Calculated properties

Calculations on a Si atom (bonded to 1 H at 1.46 Å and 3 O at 1.62 to 1.64 Å; 3.1 Å into the amorphous SiO2 from the interface) in a stack of SiO2 on Si(001) with r²SCAN ΔSCF on HSE06 geometries (remark: atoms' shifts narrowly missed their lab check; one small model of the interface; the frozen core made Si's shifts 12% too large in test molecules; includes this model's interface dipole) yield a Si 2p binding energy shift relative to the average inside the Si layer of 3.43 eV.